- CSi5 (space group I-4m2), sheared by +1.5% between the [100] and [001] axes: GGA-PBEsol nearest-neighbor distance averaged over all atoms 2.156 Å, minimum first-shell distance around Si 2.029 Å, longest Si bond length in the first coordination shell 2.304 Å
- Ca2HgSb (calcium mercury antimonide) (space group Fm-3m), (111) in-plane biaxial strain of +3%, no out-of-plane cell relaxation: GGA-PBE theoretical VBM–CBM gap 0.00 eV
- Hf2ZrTiO8 (hafnium zirconium titanium oxide) (space group Cm), +3% [001] uniaxial strain, lateral dimensions fixed: GGA-PBEsol theoretical min. direct gap 2.987 eV
- ScAlO3 (scandium aluminum oxide) (space group P63/mmc): MACE-MPA-0+D3(BJ) (machine-learned potential) (remark: without LO-TO splitting) highest-frequency Γ mode without LO–TO splitting 773 1/cm
- Pb6O (lead oxide) (space group P-31c): GGA-PBEsol mean density of states in a window of roughly ±0.4 eV centred on E_F 0.465 states/eV per atom
- Al2AsSb (space group P-4m2), (001) biaxial strain, ε = -1%: MACE-MPA-0 (machine-learned potential) mean atomic volume 26.1 A^3/atom
- MgZnAl4O8 (magnesium zinc aluminum oxide) (space group F-43m), (111) in-plane biaxial strain of +1.5%, no out-of-plane cell relaxation: HSE06@PBE theoretical min. direct gap 6.024 eV
- BaMnS3 (space group P63/mmc), spins ferromagnetic: GGA-PBEsol (remark: doubtful) mean density of states in a window of roughly ±0.2 eV centred on E_F 0.176 states/eV per atom, spin polarization near the Fermi level -28.25 %